NaBC (space group P63/mmc), (0001) biaxial strain, ε = +3% by r²SCAN => strain perpendicular to the (0001) plane -0.176 %
RhCsTe2 (space group R-3m) by PBEsol => average electron effective mass 0.17 m_e
TiCuZn (space group P4mm) by r²SCAN => volume 14 Å^3/atom
PbSn3Ni (space group C2221) by PBEsol => density of states N(E) averaged over approximately EF ± 0.4 eV 0.500 states/eV per atom, ω_max(Γ) of the simulation cell 191.0 1/cm
titanium aluminide (space group Cmcm) by HSEsol => density of states N(E) averaged over approximately EF ± 0.4 eV 0.535 states/eV per atom, ω_max(Γ) of the simulation cell 449.2 1/cm
Pt3YP (space group P4mm) by PBEsol => density of states N(E) averaged over approximately EF ± 0.2 eV 0.450 states/eV per atom, GH 76.03 GPa, polycrystalline Young's modulus (Hill) 201.2 GPa, C11 264.4 GPa, C12 145.7 GPa, C13 141.1 GPa
Cu3YAs2 (space group P-3m1), in the YCu3P2 lattice by HSE06 => calculated Eg 0.0 eV
SiSb2Te4 (space group R-3m) by r²SCAN+rVV10 => calculated Eg 0.2 eV
D03 trimanganese silicide by r²SCAN (remark: doubtful: the run may have ended in a false, metastable or unconverged electronic or spin state; without LO-TO splitting) => highest Γ-point phonon frequency 380 1/cm
ZnHf4P (space group I422) by SevenNet-0 (machine-learned potential) (remark: without LO-TO splitting) => highest Γ-point phonon frequency 313 1/cm
AlGaNAs (space group R3m), +2.4% [0001]/[11-20] shear strain by PBEsol => calculated Eg 0.0 eV
PoTeCl2 (space group C2/m) by rVV10 (remark: doubtful) => direction-averaged hole mass mh (harmonic mean) 1.833 m_e
ZnIr3 (space group P-6m2) by MACE-MPA-0 (machine-learned potential) => volume 14 Å^3/atom
PbZnPAs (space group R3m) by HSE06 => formation energy 0.0 eV per atom
LiRbNa2S2 (space group P4mm) by HSE06 => formation energy -1.0 eV per atom
GaZn2AgSe4 (space group I-42m) by HSE06 => calculated Eg 1.8 eV
ScCu4In (space group F-43m) by HSE03 => density of states N(E) averaged over approximately EF ± 0.2 eV 0.082 states/eV per atom
VPtGe (space group P21/m) by PBEsol+DMFT => largest local d moment surviving at long times in the paramagnet 0.189 μB, max. d-shell μ_inst 1.847 μB, quasiparticle mass enhancement factor m*/mb 1.232
BaHBrCl (space group Pm), at 4 GPa by PBEsol => calculated direct band gap 5.095 eV
chalcopyrite AgAlSe2 (space group I-42d) by r²SCAN => calculated Eg 1.8 eV [experiment: band gap 2.55 eV (chalcopyrite)]
CsAgCaH4 (space group I4mm) by PBEsol+D3(BJ) => average electron effective mass 2.56 m_e
zinc sulphide (space group P3m1), (10-10) biaxial strain, ε = -0.5% by PET-OMAD-S+D3(BJ) (machine-learned potential) => strain-induced change in total energy 0.405 meV atom⁻¹, direction-averaged in-plane stress σip (positive for tension) -0.699 GPa
Rh3Ca2As (space group R-3m), (0001) biaxial strain, ε = +0.5% by PBEsol => calculated Eg 0.0 eV
Pt2AgAu5 (space group I4/mmm), -1% uniaxial strain along [110] by TM => density of states N(E) averaged over approximately EF ± 0.2 eV 0.413 states/eV per atom, strain-induced change in total energy 0.246 meV atom⁻¹, σ (uniaxial, tension positive) -0.464 GPa